Calculated properties

crystal & symmetry & system & theory & result \\
\hline
CsBrF6 & R-3m & +2.25% biaxial strain in the (11-20) plane & HSE06 hybrid DFT & calculated smallest valence-to-conduction band gap at the same k-point 5.335 eV \\
Cl$_{4}$CuIn$_{3}$ & I$\bar{4}$2m & - & mBEEF & mean atomic volume 36.8 Å^3/atom \\
Lu$_{5}$O$_{12}$WY & P1 & - & r2SCAN meta-GGA & ΔE$_{f}$ -3.61 eV per atom \\
AlBO$_{4}$Zn & I$\bar{4}$ & 12 GPa & DFT (PBEsol) & mean atomic volume 9.4 Å^3/atom \\
Ga2Al3P3As2 & Imm2 & at 3 GPa & MGGAC & calculated energy gap 2.17 eV \\
W2Ru3Cu3 & Amm2 & - & DFT (PBEsol) & Debye temperature Θ$_{D}$ from the average sound velocity 408.0 K \\
InAl2NP2 & I-4m2 & -1.5% uniaxial strain along [001] & TPSSh & calculated smallest valence-to-conduction band gap at the same k-point 1.051 eV \\
AgMo$_{6}$Pt & Pm$\bar{3}$ & - & EAM (force field) & compression modulus 237 GPa \\
O$_{4}$PbZn$_{2}$ & Cmmm & - & SevenNet-0 (machine-learned potential) & ΔE$_{f}$ -1.17 eV per atom \\
In2Al3N5 & R3m & - & r2SCAN meta-GGA & lattice constant a 3.256 Å; c-axis length 40.51 Å; ρ$_{calc}$ 5.098 g/cm³; avg. NN distance r$_{NN}$ 1.929 Å; minimum distance from In to its nearest neighbors 2.088 Å; longest In–neighbour distance in the first coordination sphere 2.178 Å \\
Ag$_{2}$S$_{3}$Ti & Cmc2$_{1}$ & - & SevenNet-0 (machine-learned potential) & lowest Γ-point phonon frequency excluding acoustic modes (imaginary reported as negative) 15.76 cm^-1 \\
ordered Sr$_{0.5}$Ca$_{0.5}$In$_{2}$O$_{4}$ & F$\bar{4}$3m & lattice fixed to that of SrCaSc$_{4}$O$_{8}$ & r2SCAN0 & calculated energy gap 4.85 eV \\